First-principles data

TASK predicts that an O vacancy with 2 N in place of 2 O beside it near the interface of amorphous HfO2 on amorphous InGa3Zn2O8 (0.7 Å into the amorphous InGa3Zn2O8 from interface 1) (remark: one site in one model; a metastable level in HSE06; the glass itself may hold the carrier; involves a charge at which two N have bonded as N2 or its anion; the defect moves or rebonds away from this site; a nearby site is lower; a lower state of another sort isn't counted; includes a wider rearrangement of the stack; the same calculation in HSE06 missed its lab check) has a thermodynamic charge-state transition energy (+6/+5) measured from the valence band top of amorphous InGa3Zn2O8 of 2.46 eV.
HSE06 hybrid DFT gives interstitial In near the interface of amorphous Al2O3 on amorphous InGa3Zn2O8 (2.8 Å into the amorphous InGa3Zn2O8 from interface 1, bonded to 6 O at charge +3, bonded to 1 Ga + 3 O at charge +1) (remark: one site in one model; a metastable level; the glass itself may hold the carrier; this method missed its lab check) a thermodynamic charge-state transition energy (+2/+1) measured from the valence band top of amorphous InGa3Zn2O8 of 2.53 eV, a thermodynamic transition level (+2/+1), energy below the conduction band minimum of amorphous InGa3Zn2O8 of 0.33 eV, a thermodynamic charge-state transition energy (+2/+1) measured from the valence band top of amorphous Al2O3 of 2.29 eV and a thermodynamic transition level (+2/+1), energy below the conduction band minimum of amorphous Al2O3 of 3.15 eV.